trigonal Cr3 Mg1 Te6 (space group P-31m), transition: Curie / r2SCAN fit to orders / MFA Curie temperature from a fit to different magnetic orderings 601 K / θ_CW (fit to energies of magnetic configurations) 600 K / magnon bandwidth from energy mapping 164 meV / spin wave stiffness coefficient from exchange constants fitted to spin configurations 479 meV Å²
rhombohedral Fe2 Ga1 O6 V1 (space group R3), transition: Curie / r2SCAN+U fit to orders / MFA Curie temperature from a fit to different magnetic orderings 506 K / θ_CW (fit to energies of magnetic configurations) -313 K / magnon bandwidth from energy mapping 187 meV / spin wave stiffness coefficient from exchange constants fitted to spin configurations 125 meV Å²
monoclinic ferrous orthotitanate (Fe2TiO4) (space group C2/m), transition: Curie / r2SCAN+U fit to orders / MFA Curie temperature from a fit to different magnetic orderings 73 K / θ_CW (fit to energies of magnetic configurations) 63 K / magnon bandwidth from energy mapping 20 meV / spin wave stiffness coefficient from exchange constants fitted to spin configurations 13 meV Å²